formula & case & theory & remark & shortest bond from adsorbate O to surface Pt [Å] & largest change in O-O bond length on adsorption [Å] \\
\hline
O2 adsorbed on bare Pt(111) & coverage 0.94 per nm², intact & r2SCAN+rVV10 & the program warned about an electronic state & 2.00 & 0.184 \\